First-principles data

Calculations on MnC6N2H4Br2 in P2_1 with r2SCAN+rVV10 and HSE06 yield an electronic part of the relative permittivity (ε_el) of 3.08, a vibrational part of the static dielectric constant of 1.86, an index of refraction of 1.75, a birefringence of 0.208, a normal-incidence reflectance below the band gap of 0.075 and an electronic polarizability of 21.4 Å³ per formula unit.